Computed values

Crystal, Theory, Remark, Energy of the proposed path's top above the adsorbed reactant [eV]
the reaction CH3N(CH3)CH2CH* → N(CH3)2* + CH2CH* on Si-terminated CoSi2(111), rev-vdW-DF2, this method missed its lab check; no saddle was found on the path, 0.92